Calculated properties

Compound  Symmetry  Case  experiment  Functional  Result
ZnMg₂P₂  P3m1, #156  -  -  PET-MAD-S 1.6 (machine-learned potential)  isotropic average of the lattice thermal conductivity tensor at 300 K 2.270 W m-1 K-1; phonon thermal conductivity κ_ph in the plane normal to c at 300 K 2.592 W m-1 K-1; phonon thermal conductivity along the c-axis at 300 K 1.625 W m-1 K-1; isotopically pure lattice thermal conductivity κ_pure at 300 K, averaged over x, y and z 2.299 W m-1 K-1
SnGe₅C₂  R3m, #160  -  -  GFN1-xTB (tight binding)  electronic density of states near the Fermi level (within about 0.2 eV) 0.130 states/eV per atom
zinc-blende BeS  F-43m  +2% biaxial strain in the (111) plane, other dimensions held  -  MACE-MPA-0 (machine-learned potential)  E_strained − E_unstrained 8.944 meV atom⁻¹; ⟨σ_∥⟩ (tension positive) 4.621 GPa
zinc-blende ZnSe  -  uniaxially strained by -0.5% along [110]  unstrained ZnSe (zincblende, F-43m): band gap = 2.7 eV (298 K)  HSE12s  calculated minimum direct band gap 2.614 eV